Calculated properties

## AgLaOTe in P4/nmm, no. 129
r2SCAN+rVV10 results
shear modulus: 35 GPa
Young's modulus: 90 GPa

## Ba24NiO40Sn7 in I-4, no. 82, (100) surface
r2SCAN meta-GGA results
surface energy: 0.73 J/m²

## As2O6Sr in P-31m, no. 162
HSE06 hybrid DFT results
calculated least direct gap: 5.99 eV
density: 4.96 g/cm³
energy above competing phases: -80 meV/atom

## Al2SSe2 in Imm2, no. 44
HSE06 hybrid DFT results
calculated least direct gap: 3.26 eV
calculated band gap with spin-orbit coupling: 3.26 eV

## Bi4P3Te in Pm, no. 6, (101) surface
r2SCAN+rVV10 results
surface energy: 0.38 J/m²

## Ba8Ge7O24Pb in P1, no. 1
HSE06 hybrid DFT results
volume: 17.5 Å³ per atom

## O7Sc5 in C2/m, no. 12
r2SCAN meta-GGA results
elongation of the equilibrium shape: 1.04
flatness of the equilibrium shape: 1.09
share of the equilibrium shape on its main form of face: 34 %
mean surface energy of the equilibrium shape: 1.344 J/m²
formation energy of a 5 nm particle: -3.572 eV per atom
sphericity of the equilibrium shape: 0.91

## BF8Sb in Cmcm, no. 63
r2SCAN meta-GGA results
volume: 14.0 Å³ per atom